Calculated properties

| formula | symmetry | method | result |
|---|---|---|---|
| tetragonal VCrNi₄Be₂ | P4/mmm | r²SCAN | density ρ 7.30 g/cm3; signed distance to the hull of all other phases (positive above) 37 meV/atom; atomization energy per atom 4.57 eV per atom; density of states at the Fermi level 0.50 per eV per atom |
| AgIn2Te4 | I-4 | r²SCAN+rVV10 | ΔEf -0.28 eV per atom |
| tetragonal LaCo₂Ni₂B₄ | P-4 | r²SCAN | shear elastic modulus 84.8 GPa; Young's modulus (Y) 221 GPa |
| hexagonal LiTaNb₂Se₆ | P6₃22 | PET-MAD, harmonic (on a structure that the potential relaxed and DFT didn't) | minimum optical mode frequency at Γ from a machine-learning force field (MLFF, imaginary modes negative) 28 cm^-1; highest Γ-point phonon frequency without LO-TO splitting (machine-learning potential) 301 cm^-1; lowest vibrational wavenumber among modes that double the unit cell (machine-learned force field, negative when imaginary) 19 cm^-1; largest imaginary phonon frequency from a machine-learning potential (given as negative, 0 if none) 0 cm^-1; upper limit of the phonon spectrum predicted by an ML potential 301 cm^-1; average phonon frequency from a machine-learning interatomic potential 166 cm^-1 |